First-principles data

Q: What does r²SCAN give for lithium sodalite (Li4Al3Si3O12Cl)?
A: The powder SHG coefficient is 0.18 pm/V, the d_max for E(2ω) ∥ E(ω) is 0.24 pm/V, the refractive index is 1.537 and the nonlinear optical Miller delta δM is 0.070 pm/V.

Task: estimate the r2SCAN+rVV10 result for Zn3In2S6 (P3m1).
Answer: axial strain εa (%) at a volume strain of 1% 0.31 and relative change in cell parameter c (%) for a relative volume change of 1% 0.38

Task: estimate the r²SCAN result for CaZn3O4 (Cm) (at 300 K).
Answer: lattice thermal conductivity κL 10 W/(m K), phonon thermal conductivity of the isotopically pure crystal 10 W/(m K), lattice thermal conductivity at a grain size of 100 nm 7.2 W/(m K), phononic thermal diffusivity 3.9 mm²/s, volumetric specific heat at constant volume 2.58 MJ/(m³ K) and specific-heat-weighted anharmonic phonon linewidth in percent of frequency 1.7

Task: estimate the r²SCAN result for BaNbVO6 (P3) (T = 300 K).
Answer: a-axis κph within one 100 nm crystallite 2.7 W/(m K), b-axis κph within one 100 nm crystallite 2.7 W/(m K) and intragrain lattice thermal conductivity along c for a grain size of 100 nm 1.4 W/(m K)

Q: What does r²SCAN give for Y2Se2S (Cmcm) (T = 300 K)?
A: The cubic force at classical thermal amplitudes (% of harmonic) is 17, the four-phonon percentage of the total scattering rate of heat-carrying phonons is 14 and the percentage of lattice thermal conductivity from wave-like tunnelling is 7.

Task: estimate the r2SCAN+SOC result for electrons in Cu2Al2TeSe3 (C2).
Answer: maximum PF/τ at 600 K with a Seebeck coefficient of at least 100 μV/K in magnitude 4.3 ×10¹⁰ W/(m K² s) and maximum PF/τ at 900 K with a Seebeck coefficient of at least 100 μV/K in magnitude 8.6 ×10¹⁰ W/(m K² s)

Q: What does r²SCAN give for Mg3HgS4 (P-43m)?
A: The averaged Mg self-IFC is 111 N/m, the averaged Hg self-IFC is 73 N/m and the averaged S self-IFC is 124 N/m.

Task: estimate the r2SCAN and r2SCAN+rVV10 result for MgGeF4 (C2).
Answer: electronic contribution to the dielectric constant 2.41, ε_ionic 3.54, refractive index 1.55, birefringence magnitude 0.048, normal-incidence reflectance below the band gap 0.047 and optical polarizability 6.25 Å³ per formula unit

Q: What does r²SCAN give for La4Bi2O9 (P1) (remark: signs depend on the cell's orientation)?
A: The r42 is 0.96 pm/V, the r23 is -0.63 pm/V, the r53 is -0.60 pm/V, the r13 is -0.38 pm/V, the r51 is 0.33 pm/V and the r32 is 0.28 pm/V.

Task: estimate the r2SCAN+rVV10 and r2SCAN result for AsSeS (P2_1).
Answer: largest longitudinal piezoelectric stress constant 0.13 C/m2, hydrostatic charge coefficient dh (absolute value) 4.5 pC/N, thin-film piezo coefficient e31f (max.) 0.14 C/m2 and highest figure of merit for piezoelectric energy harvesting 0.27 GPa

Q: What does r2SCAN+rVV10 give for αII-VO(PO4) (remark: without LO-TO splitting)?
A: The highest-frequency Γ mode without LO–TO splitting is 1128 cm⁻¹.

Task: estimate the r2SCAN+U result for LaCoSeO6 (P312) (at 600 K).
Answer: κph ∥ a 5.4 W/(m K), lattice thermal conductivity along [010] 5.4 W/(m K) and phonon thermal conductivity parallel to c 3.9 W/(m K)

Q: What does r²SCAN give for TiTaC2 (P4/mmm)?
A: The (s11 + s12) at T = 0 K is 1.39 1/TPa, the S13 at 0 K is -0.27 1/TPa and the S33 at 0 K is 1.64 1/TPa.

Q: What does HSE06+SOC give for hole-type charge carriers in wurtzite CdS (P6_3mc)?
A: The thermopower S with 1e+18 carriers/cm³ at 600 K is 676 μV/K, the thermopower S with 1e+19 carriers/cm³ at 600 K is 478 μV/K, the thermopower S with 1e+20 carriers/cm³ at 600 K is 286 μV/K and the thermopower S with 1e+21 carriers/cm³ at 600 K is 120 μV/K.

Q: What does r²SCAN give for RuSbAs (Pmn2_1)?
A: The averaged Ru self-IFC is 246 N/m, the averaged Sb self-IFC is 193 N/m and the averaged As self-IFC is 189 N/m.

Task: estimate the r2SCAN+rVV10 result for I-Cu2WS4.
Answer: averaged Cu self-IFC 100 N/m, averaged W self-IFC 527 N/m and averaged S self-IFC 177 N/m

Task: estimate the r²SCAN result for CaCu5-type YCu5 (P6/mmm).
Answer: r.m.s. amplitude of thermal vibration of Y along the c-axis at T = 298 K 0.106 angstrom, Y RMS displacement ⊥ c at 298 K 0.083 angstrom, r.m.s. amplitude of thermal vibration of Cu along the c-axis at T = 298 K 0.078 angstrom and Cu RMS displacement ⊥ c at 298 K 0.090 angstrom

Q: What does r2SCAN+U give for LaNiO3 (R-3c)?
A: The (s11 + s12) at T = 0 K is 3.38 1/TPa, the S13 at 0 K is -1.29 1/TPa and the S33 at 0 K is 4.39 1/TPa.

Task: estimate the r²SCAN result for 14H-SiC (P3m1).
Answer: silicon phonon band centre 470 cm⁻¹ and carbon phonon band centre 735 cm⁻¹

Q: What does r²SCAN give for pseudowollastonite (CaSiO3) (C2/c)?
A: The max. phonon frequency is 1171 cm⁻¹, the mean phonon frequency is 449 cm⁻¹, the Debye temperature from the mean phonon frequency is 862 K, the maximum phonon gap is 173 cm⁻¹, the ZPVE is 83.6 meV atom⁻¹ and the constant-volume specific heat (Cv, 298 K) is 0.738 J g⁻¹ K⁻¹.
In the lab, CaSiO3 (wollastonite, P-1) shows a Debye temperature of 594 K (from elastic constants).

Task: estimate the r2SCAN+rVV10 result for ZrSnS3 (Pnma) (at 300 K).
Answer: lattice thermal conductivity κL 1.8 W/(m K), phonon thermal conductivity of the isotopically pure crystal 1.8 W/(m K), lattice thermal conductivity at a grain size of 100 nm 1.3 W/(m K), phononic thermal diffusivity 1.1 mm²/s, volumetric specific heat at constant volume 1.59 MJ/(m³ K) and specific-heat-weighted anharmonic phonon linewidth in percent of frequency 3.1

Task: estimate the r²SCAN result for In3AlP4 (P-43m).
Answer: max. thickness-shear k² 0.0 %, thin-film piezo coefficient e31f (max.) 0.02 C/m2 and highest figure of merit for piezoelectric energy harvesting 0 GPa

Task: estimate the HSE result for Sr2Al2GeO7 (P21).
Answer: electronic contribution to the dielectric constant 2.81, refractive index 1.68, birefringence magnitude 0.003, normal-incidence reflectance below the band gap 0.064 and optical polarizability 15.0 Å³ per formula unit

Q: What does r2SCAN+rVV10 give for Y3BiS6 (R-3)?
A: The r.m.s. amplitude of thermal vibration of Y along the c-axis at T = 298 K is 0.097 angstrom, the Y RMS displacement ⊥ c at 298 K is 0.097 angstrom, the r.m.s. amplitude of thermal vibration of Bi along the c-axis at T = 298 K is 0.104 angstrom, the Bi RMS displacement ⊥ c at 298 K is 0.100 angstrom, the r.m.s. amplitude of thermal vibration of S along the c-axis at T = 298 K is 0.116 angstrom and the S RMS displacement ⊥ c at 298 K is 0.101 angstrom.